Computed values

According to r²SCAN, Si₃C₃H₄ (Imm2) has a volume of 10.9 Å³ per atom. According to LDA, Y₂₃Ir₂₀ (P3̄m1) has a net magnetic moment of 0.00 μB per atom.